Simulation summary

- Fe₃CoPt₃Ni₅ (Pmm2), biaxial ε∥ = -1.5%, (001) plane: GGA-PBE longest distance from Fe to its first shell of neighbours 2.703 Å, strain normal to the (001) plane 1.712 %
- vanadium disulfide (Pa3̄), +2% (001) biaxial strain, out-of-plane dimension fixed: GGA-PBEsol largest spin moment on one atom 1.451 μB, mean in-plane stress, positive in tension 5.314 GPa
- Zn₂HfSnO₆ (R3), at 16 GPa: GGA-PBEsol change in volume -7.145 %
- Li₂TaNbO₆ (Pmm2): GGA-PBEsol (remark: doubtful) hole mass (harmonic mean over directions) 1.701 m_e
- EuGa₄ (I4/mmm), biaxial ε∥ = +3%, (001) plane: GGA-PBE strain normal to the (001) plane -2.528 %
- BaTiO3 (Amm2), +4.5% uniaxial strain along [100]: MACE-MPA-0 (machine-learned potential) energy relative to the unstrained cell 13.14 meV/atom, uniaxial stress, positive in tension 6.872 GPa
- TaMoSe₄, free-standing 2D crystal: GGA-PBEsol work function 5.47 eV
- ordered CuCl₀.₅Br₀.₅ (P3m1), biaxial ε∥ = +1.6%, (0001) plane: GGA-PBE calculated band gap 0.42 eV